At the r2SCAN meta-GGA level, a (001)-oriented B1 CaO surface (film thickness 7.2 Å) (remark: doubtful: it includes the strain energy of another functional's geometry) shows a surface energy of 0.78 J/m². Experiment gives CaO (Fm-3m) a mean surface energy of 1.31 J/m² (298 K, surface enthalpy).
According to TPSS, a (110)-oriented Li2ClBr surface in No. 123 (film thickness 16.0 Å) (remark: doubtful: it includes the strain energy of another functional's geometry) has a surface energy of 0.09 J/m².
According to HSE06@PBE, a (11-20)-oriented Ga2CS surface in No. 160 (film thickness 7.0 Å) has a calculated band gap of 1.76 eV.
According to PBE+D3(BJ), Sn2Hf2Se3S5 in No. 8 has a density of 5.851 g/cm³, a mean distance to the nearest neighbour of 2.581 Å, a lattice constant a of 13.01 Å, a lattice constant b of 7.353 Å, a lattice constant c of 5.888 Å and a β of the conventional cell of 92.59 °.
According to PET-MAD-S 1.6 (machine-learned potential), the (100) surface of Na4ZrCO6 in C2 (4.7 Å film) has a surface energy of 0.64 J/m².
At the r2SCAN+D4 level, matlockite-type CaHBr (remark: doubtful: it includes the strain energy of another functional's geometry) shows an energy of formation of -1.63 eV per atom.
At the r2SCAN meta-GGA level, a neutral Ta vacancy in TaNbW2 in P2/m (32-atom cell, from the pure elements) shows a defect formation energy of 3.82 eV.
According to DFT-LDA, a (110)-oriented CuAg surface in No. 129 (film thickness 4.0 Å) (remark: doubtful: the k-mesh, or the interpolation on it, may be too coarse) has a density of states within about 0.2 eV of the Fermi level of 0.286 states/eV per atom.